Within SCAN, CaCuAl (I4/mmm) is found to have a density of electronic states g(E) within roughly 0.2 eV on either side of the Fermi level of 0.330 states/eV per atom.
Within LDA (VWN), monoclinic TiCr5 (C2/m) ((010) plane strained biaxially by -2.4%) is found to have a density of electronic states g(E) within roughly 0.2 eV on either side of the Fermi level of 0.667 states/eV per atom.
orthorhombic HfTiPt2W2 (Imm2) was studied in HSE03, where its density of electronic states g(E) within roughly 0.2 eV on either side of the Fermi level equals 0.721 states/eV per atom, its shear modulus (VRH average) equals 83.18 GPa, its Hill Young's modulus E_H equals 222.2 GPa, its ν (Hill average) equals 0.336, its speed of sound (longitudinal, polycrystalline) equals 4.597 km s⁻¹ and its polycrystalline shear wave velocity equals 2.287 km s⁻¹.
cubic Mo (molybdenum) (Pm-3n) was studied in LDA (VWN), where its density of electronic states g(E) within roughly 0.2 eV on either side of the Fermi level equals 0.582 states/eV per atom.
Within HSE06, hexagonal Zr2CAs (P6_3/mmc) is found to have a density of electronic states g(E) within roughly 0.2 eV on either side of the Fermi level of 0.411 states/eV per atom.
Within LDA, tetragonal Mg3Pd2Cu (P4/mmm) is found to have a density of electronic states g(E) within roughly 0.2 eV on either side of the Fermi level of 0.330 states/eV per atom.
tetragonal Rb2PdF5 (P4/mmm) (under 5 GPa) was studied in HSE12s, where its density of electronic states g(E) within roughly 0.2 eV on either side of the Fermi level equals 0.052 states/eV per atom.
Within LDA, rhombohedral As2Sb2S3 (R-3m) is found to have a density of electronic states g(E) within roughly 0.2 eV on either side of the Fermi level of 0.110 states/eV per atom.
Sc2PtGa3 (P3m1) was studied in LDA, where its density of electronic states g(E) within roughly 0.2 eV on either side of the Fermi level equals 0.552 states/eV per atom.
Si5C3 (R3m) (-2% uniaxial strain along [0001]) was studied in HSE06, where its density of electronic states g(E) within roughly 0.2 eV on either side of the Fermi level equals 0.127 states/eV per atom, its E_strain equals 6.967 meV atom⁻¹ and its uniaxial tensile stress (negative in compression) equals -7.386 GPa.
Within LDA, tetragonal YCuSn (P4/nmm) is found to have a density of electronic states g(E) within roughly 0.2 eV on either side of the Fermi level of 0.304 states/eV per atom.
Within HSEsol, trigonal Co3PtNi2 (P3m1) is found to have a density of electronic states g(E) within roughly 0.2 eV on either side of the Fermi level of 0.393 states/eV per atom, a spin polarisation near the Fermi level of -40.69 % and a largest local spin magnetic moment μ_spin of 2.180 μB.
Within vdW-DF-cx, TiCo2Al3 (P4/mmm) is found to have a density of electronic states g(E) within roughly 0.2 eV on either side of the Fermi level of 0.523 states/eV per atom.
cubic NiLa3O (Pm-3m) was studied in SCAN, where its density of electronic states g(E) within roughly 0.2 eV on either side of the Fermi level equals 1.185 states/eV per atom.
Within WC, tetragonal LuFe2Si2 (I4/mmm) is found to have a density of electronic states g(E) within roughly 0.2 eV on either side of the Fermi level of 1.004 states/eV per atom.
Within r2SCAN, orthorhombic CSi7 (Amm2) is found to have a density of electronic states g(E) within roughly 0.2 eV on either side of the Fermi level of 0.058 states/eV per atom.
Within PBEsol, tetragonal W2RuPt (P4/mmm) is found to have a density of electronic states g(E) within roughly 0.2 eV on either side of the Fermi level of 0.508 states/eV per atom, a ⟨v_F⟩ of 6.143 10⁵ m/s, a shear modulus (VRH average) of 183.5 GPa, a Hill Young's modulus E_H of 465.7 GPa, a C11 of 479.6 GPa and a C12 of 300.3 GPa.
rhombohedral Mg2Sc2Rh3 (R-3m) was studied in PBEsol, where its density of electronic states g(E) within roughly 0.2 eV on either side of the Fermi level equals 0.443 states/eV per atom, its shear modulus (VRH average) equals 40.29 GPa, its Hill Young's modulus E_H equals 106.7 GPa, its C11 equals 168.7 GPa, its C12 equals 79.77 GPa and its C13 equals 67.32 GPa.
Na2Pd3 (Immm) was studied in HSE06, where its density of electronic states g(E) within roughly 0.2 eV on either side of the Fermi level equals 0.347 states/eV per atom.
Within r2SCAN, rhombohedral LaScSe2 (R-3m) (same cell size and shape as YScSe2) is found to have a density of electronic states g(E) within roughly 0.2 eV on either side of the Fermi level of 0.537 states/eV per atom, a ⟨v_F⟩ of 6.088 10⁵ m/s, a Drude plasma energy ħω_p averaged over directions of 5.494 eV, a Drude plasma frequency for light polarized in the basal plane of 5.261 eV, an intraband plasma energy for polarisation parallel to the c axis of 5.932 eV and a (ρλ)_avg over directions of 11.92 10⁻¹⁶ Ω m².
monoclinic FeNi2S4 (C2/m) (same cell size and shape as FeNi2Se4) was studied in r2SCAN, where its density of electronic states g(E) within roughly 0.2 eV on either side of the Fermi level equals 0.526 states/eV per atom, its spin polarisation near the Fermi level equals 66.30 % and its largest local spin magnetic moment μ_spin equals 3.349 μB.
PdAu4Sn (C2/m) was studied in optB86b-vdW, where its density of electronic states g(E) within roughly 0.2 eV on either side of the Fermi level equals 0.348 states/eV per atom.
Within r2SCAN, orthorhombic V5W3 (Cmmm) is found to have a density of electronic states g(E) within roughly 0.2 eV on either side of the Fermi level of 1.087 states/eV per atom.
Within LAK, orthorhombic Ba2AuCu (Amm2) (same cell size and shape as Ca2AuCu) is found to have a density of electronic states g(E) within roughly 0.2 eV on either side of the Fermi level of 0.829 states/eV per atom and a ⟨v_F⟩ of 3.990 10⁵ m/s.